Crystal  Space group  Functional  Shear modulus [GPa]  Young's modulus [GPa]
Cu2In2Se3S  C2  DFT-r2SCAN  24  65
SrMg3GeN4  P4_2/m, no. 84  DFT-r2SCAN  71  177